| crystal | space group | method | mean imaginary dielectric constant ε₂ due to interband transitions at wavelengths of 800 to 2500 nm |
|---|---|---|---|
| La2InF2 | I4/mmm | r2SCAN | 8.6 |